DFT results

Compound; System; Theory; Remark; log10 of the net rate per site in s⁻¹ at 150 °C, for this reaction in the absence of competing ones; log10 of the net rate per site in s⁻¹ at 250 °C, for this reaction in the absence of competing ones; log10 of the net rate per site in s⁻¹ at 350 °C, for this reaction in the absence of competing ones
NH₂/NH-terminated amorphous Si₃N₄ (4.3 NH₂/nm², 4.3 NH/nm²); "reaction N-H* + HfCp(NMe2)3 → N-Hf(C5H5)(NMe2)2* + HNMe2 (HfCp(NMe2)3 = (cyclopentadienyl)tris(dimethylamido)hafnium) at a full inhibitor layer of benzotriazole (bound by benzotriazole + NH2* → C6H4N3* + NH3; 3.4 per nm²), 1.16 nm² supercell, gas pressure 10 Pa"; transition-state theory on r2SCAN+rVV10; "not checked against measurements; from a constrained structure, not a true saddle; its edge-sharing tetrahedra may be unusually reactive; one patch of a glass that a learned potential made; the final products' energy is unknown; the slab has a lower form; with estimated vibrations"; -60.9; -50.1; -42.7